formula  functional  remark  result
NH/PtSi(011), Si-terminated, axes b < a < c  rev-vdW-DF2  the surface itself rearranges  smallest bond length between N of the adsorbate and Si of the surface 1.74 angstrom; r(N–H) within the adsorbate 1.02 angstrom
SiClN(CH3)2 adsorbed on Ni/Si-terminated NiSi(111)  rev-vdW-DF2  the surface itself rearranges  smallest bond length between N of the adsorbate and Si of the surface 1.95 angstrom; minimum Si(ads)-Si(surf) bond distance 2.37 angstrom; smallest bond length between Si of the adsorbate and Ni of the surface 2.45 angstrom; largest C-N bond length inside the adsorbate 1.50 angstrom; r(N–Si) within the adsorbate 1.96 angstrom; r(Si–Cl) within the adsorbate 2.12 angstrom